## TaTiO4 (010) [Cmmm], 3.4 Å film
vdW-DF-C09 results
ionization energy: 5.50 eV

## BeCdSSe (11-20) [R3m], 7.7 Å film
TPSS results
ionization energy: 6.07 eV